First-principles data

NiGeS (#198), temperature: 600, bands: hse06, carriers: holes, doping: 19 by phonons at Γ and the response to a field (r²SCAN+rVV10) -> static permittivity, as AMSET was given it 38.6, polar phonon's effective energy 32 meV
Mg2ZrN2 (#164) by isotropic Eliashberg theory in r²SCAN -> superconducting temperature by isotropic Eliashberg theory in r2SCAN, with any correction for spin-orbit coupling 0.1 K
Cu4ZnS5 (#156) by r²SCAN -> contrast of the reflectance between polarisations at 555 nm 19 points
Hf2Zr2CuAu (#123) by r²SCAN -> net moment 0.0 μB/atom
Nb5ReNi2B6 (Amm2) by r²SCAN -> net moment 0.0 μB/atom
Rb2PbGe (#5) by r²SCAN+rVV10 -> net moment 0.0 μB/atom
Be3SiS5 (#20) by HSE06 -> calculated least direct gap 3.86 eV
InGaSe3 (#36) by r²SCAN+rVV10 -> bulk modulus 32 GPa
LaY3W2O12 (#14), temperature: 300 by Boltzmann equation in PET-MAD, on a structure that the potential relaxed and DFT didn't -> mean lattice thermal conductivity at 300 K by the Boltzmann equation in a learned potential 2.25 W/(m K), lattice thermal conductivity in its best direction at 300 K by the Boltzmann equation in a learned potential 2.75 W/(m K), lattice thermal conductivity in its worst direction at 300 K by the Boltzmann equation in a learned potential 1.97 W/(m K), ratio of the best direction's lattice thermal conductivity to the worst's at 300 K by the Boltzmann equation in a learned potential 1.40, mean lattice thermal conductivity with one isotope of each element at 300 K by the Boltzmann equation in a learned potential 2.25 W/(m K), mean width of the phonons, as a share of their frequency, at 300 K by the Boltzmann equation in a learned potential 2.20 %
Ba2GeSb4S10 (P42/mbc) by HSE06 -> complexity factor of the electrons in HSE06 1, electron mass in HSE06, in the lightest direction 0.38 mₑ, electron mass in HSE06, in the heaviest direction 0.64 mₑ, least vertical distance from the electrons' band to the next, near its edge, in HSE06 0.33 eV, assured complexity factor of the electrons in HSE06 1, assured density-of-states mass of the electrons in HSE06 0.43 mₑ
Cs2Zn3SnTe6 (#15), temperature: 300 by Boltzmann equation in r²SCAN+rVV10 -> mean lattice thermal conductivity at 300 K by the Boltzmann equation in r2SCAN 0.49 W/(m K), lattice thermal conductivity in its worst direction at 300 K by the Boltzmann equation in r2SCAN 0.30 W/(m K), ratio of the best direction's lattice thermal conductivity to the worst's at 300 K by the Boltzmann equation in r2SCAN 1.94, mean width of the phonons, as a share of their frequency, in r2SCAN with dispersion forces at 300 K 4.2 %, share of the lattice thermal conductivity that is tunnelling between modes in r2SCAN with dispersion forces at 300 K 35 %
Mg2GeO4 (#227), temperature: 300 by Boltzmann equation in PET-MAD, on a structure that the potential relaxed and DFT didn't -> share of the lattice thermal conductivity that is tunnelling between modes at 300 K by the Boltzmann equation in a learned potential 2.24 %, share of the heat-carrying phonons' scattering that is by four-phonon collisions at 300 K by the Boltzmann equation in a learned potential 2.0 %, free path beyond which half of the heat is carried at 300 K by the Boltzmann equation in a learned potential 91.4 nm, lattice thermal conductivity along a at 300 K by the Boltzmann equation in a learned potential 32.22 W/(m K), lattice thermal conductivity along b at 300 K by the Boltzmann equation in a learned potential 32.22 W/(m K), lattice thermal conductivity along c at 300 K by the Boltzmann equation in a learned potential 32.22 W/(m K)
Nb2O3F3(0001) (#166) by r²SCAN -> work function 5.2 eV
LiSr2Ge6 (Amm2) by r²SCAN -> width of the hyperbolic range of photon energy 1.43 eV, chroma C* 8, lightness L* 82, redness a* 1, yellowness b* 8, least plasma energy over polarisations 1.08 eV
ZnBe2Se3(010) (#44) by r²SCAN -> ionization energy 6.2 eV
RbGaP2 (#4), temperature: 900, bands: hse06, carriers: holes, doping: 19 by strained cells' levels (r²SCAN, without spin-orbit coupling) -> holes' deformation potential 1.7 eV